Calculations on ZnSc4Se3 (Cmmm, #65) with DFT (r2SCAN) yield a number of 3d electrons per zinc atom in filled states of 9.9, a mean energy of the filled zinc 3d states measured from the Fermi level of -7.25 eV, a number of 3d electrons per scandium atom in filled states of 2.0, a mean energy of the filled scandium 3d states measured from the Fermi level of -2.43 eV, a number of 4p electrons per selenium atom in filled states of 4.8 and a mean energy of the filled selenium 4p states measured from the Fermi level of -4.79 eV.
Calculations on La8C3NCl4 (R-3m) with DFT (r2SCAN) yield a ħω_p of 3.02 eV, a root-mean-square Fermi velocity of 4.31 ×10⁵ m/s, a bulk resistivity × electron mean free path of 26.4 ×10⁻¹⁶ Ω m², an ωp,min of 1.31 eV, a Drude plasma energy (maximum over directions) of 3.58 eV and an electrical resistivity times electron mean free path (ρ·λ) for transport along the best axis of 19.3 ×10⁻¹⁶ Ω m².